We ran AM05 on La2B3C (#44) and found that its calculated energy gap is 0.0 eV.
We ran r2SCAN on Y3O4I (P4/mmm) and found that its hole effective mass m_h* harmonically averaged over directions is 1.169 m₀.